DFT results

* LiSnAs [P3m1]: vdW-DF-C09 bulk modulus K 25 GPa
* ordered CsIn0.5Ga0.5Se2 [C2]: DFT (PBEsol) bulk modulus K 13 GPa
* ordered YOBr0.5I0.5 [P4mm]: MACE-MPA-0+D3(BJ) (machine-learned potential) (remark: doubtful: it relaxed to a cell whose proportions differ from the given one's by over 8%) bulk modulus K 56 GPa
* Ag4Al [I4/m]: PET-OMAD-S (machine-learned potential) bulk modulus K 111 GPa
* SrIn2H2 [P-3m1]: DFT (LDA) bulk modulus K 45 GPa
* Rb4SnPbAs4 [I222]: PET-OMat-S (machine-learned potential) bulk modulus K 16 GPa
* MnVCo6Al4 [I4/mmm]: DFT (PBEsol) bulk modulus K 202 GPa
* half-Heusler LuPtBi: PET-OMAD-S (machine-learned potential) bulk modulus K 100 GPa
* Mg2ZnSn3O6 [Fmm2]: DFT (PBEsol) bulk modulus K 75 GPa
* BaSrZnSi [R3m]: DFT (PBEsol) bulk modulus K 25 GPa
* PbMn2O6 [P-31m]: DFT (PBEsol) (remark: not the ground state) bulk modulus K 111 GPa
* Ta2ZrN3 [Ima2]: DFT (PBEsol) bulk modulus K 286 GPa